Simulation summary

## ordered Sc0.5In0.5N [No. 123]
PBE results
remark: doubtful
mean electronic dielectric constant ε∞: 11.48
mean long-wavelength refractive index: 3.389